A (100)-oriented surface of monoclinic MoP2 (C2/m) (7.4 Å film) was studied in DFT-PBE, where its surface energy equals 1.47 J/m^2.